Calculated properties

1. OsAl (Pm-3m), osmium atoms randomly occupying aluminum lattice sites, 12% of Al sites or 6.1 defects per 100 total sites, initial magnetic moments parallel, no phonons, isotropic average: r2SCAN + Kubo-Greenwood on PBEsol geometries (remark: spin-orbit coupling, which is left out, would probably raise it; some moments ended antiparallel, which may not be the lowest order; this functional tends to overestimate metals' moments; relaxed without spin) residual resistivity of one spin channel alone (spin parallel to the starting moments) 100 μΩ cm, residual resistivity of one spin channel alone (spin antiparallel to the starting moments) 90 μΩ cm
2. tungsten carbide (P-6m2), WC-type, [0001] tension under a constant hydrostatic pressure of 8 GPa, other stress components relaxed, stress and strain relative to the hydrostatic state: RPBE (remark: past the first instability in r2SCAN) true tensile stress (at 30% tensile strain) 108.1 GPa, true tensile stress (at 32.5% tensile strain) 106.7 GPa, true tensile stress (at 35% tensile strain) 104.2 GPa
3. silicon, In-Zn pair (In_Si–Zn_Si), M_tot = 1 μ_B at q = 0, M_tot = 0 μ_B at q = -1: HSE06 (remark: such energies were too low in their lab check) vertical emission energy if radiative (electron capture at charge 0) 0.84 eV, vertical photoionization energy (electron release from charge -1) 0.93 eV, vertical emission energy if radiative (hole capture at charge -1) 0.21 eV, vertical photoionization energy (hole release from charge 0) 0.30 eV
4. H-terminated Si0.5Ge0.5(100)-(2×1) (one H per dimer atom), band of the Ge-H stretch of GeH bonded to Ge and two Si (one mode per cell) at the reacting site before the step Si-H* + Hf(NEtMe)4 → Si-Hf(NEtMe)3* + HNEtMe, cell area 1.2 nm²: rev-vdW-DF2 (remark: one random arrangement of the alloy) mean length of the stretching bonds 1.554 Å
5. TiAlN2 (I4_1/amd), In replacing Ti, ordered alloy: r²SCAN (remark: not checked against measurements) solution energy (against bulk In and bulk Ti) 5.45 eV
6. Rh(hfac)(CO)2 adsorbed on Rh(111) precovered with 4.5 C2H5 per nm², 1.57 nm² cell, hfac: hexafluoroacetylacetonate: rev-vdW-DF2 (remark: this method missed its lab check on clean surfaces) adsorption energy (negative if bound) -2.30 eV, change in adsorption energy from the clean surface (positive if weaker) 1.08 eV
7. ZrB2 (P6/mmm), Fe migration by the interstitial mechanism: optB86b-vdW on r2SCAN geometries (remark: not checked against measurements) migration barrier (within the (001) plane) 1.20 eV, migration barrier (in all three dimensions) 1.61 eV, energy of the true interstitial above the lowest form, where it takes a host atom's site 0.64 eV, migration barrier as a true interstitial, never resting on a host atom's site 0.56 eV
8. the gas-phase protolysis TaBr3F2 + HF → TaBr2F3 + HBr: transition-state theory with Eckart tunneling on PBE0-D3(BJ)//ωB97X-D3(BJ) (remark: the same calculation in ωB97M-V missed its lab check on rates) log10 of the rate constant in cm³ molecule⁻¹ s⁻¹ (100 °C, high-pressure limit) -12.6, log10 of the rate constant in cm³ molecule⁻¹ s⁻¹ (200 °C, high-pressure limit) -12.6, log10 of the rate constant in cm³ molecule⁻¹ s⁻¹ (300 °C, high-pressure limit) -12.7, log10 of the rate constant in cm³ molecule⁻¹ s⁻¹ (400 °C, high-pressure limit) -12.6